We ran MACE-MPA-0 (machine-learned potential) on HfTaGe2 (space group P4/mmm) and found that its bulk modulus B is 132 GPa.

When Li3SrGaTe4 (space group P-43m) is calculated with SevenNet-0+D3(BJ) (machine-learned potential), the bulk modulus B is 25 GPa.